Calculated properties

Formula  Symmetry  Case  Functional  Volume [Å³/atom]
rhombohedral Y2IrNi3  R-3m, #166  -  rVV10  16.4
TaTiRh4Al6  I4/mmm  -  HSEsol  13.9
Be3SnS2Te2  P3m1  at 6 GPa  PET-OMat-S (machine-learned potential)  19.0
tetragonal MgPt2In  P4/mmm, #123  -  r²SCAN  16.7
hexagonal Nb4B2SnSb  P-6m2, #187  -  SevenNet-l3i5 (machine-learned potential)  16.7
monoclinic Na2CaHfTe4  P2/m, #10  under biaxial strain of -0.8% in the (001) plane  rev-vdW-DF2  29.8
Ag2CdSiS2Se2  Fmm2  -  HSE06  24.2
cubic Ba2InPO6  Fm-3m, #225  under biaxial strain of +2.25% in the (001) plane  PBEsol  12.5